First-principles data

V4W3Cr in P4/mmm, neutral Cr-on-V antisite (8-fold site), 32-atom cell, from the pure elements; PBEsol; formation energy: 0.04 eV